Calculated properties

## a-MgSiO3, one Kr atom, static geometry at the minimum-energy site of one simulation cell, centre 2.23 Å from the closest atom of the guest-free glass, closest contact Kr···O = 2.92 Å
r²SCAN+rVV10 results
remark: a learned potential made the glass; bonds of the glass change
net Bader charge of the krypton atom: -0.02 e
Δr_max of the host atoms: 0.69 Å
glass-network distortion energy ΔE_dist: 0.31 eV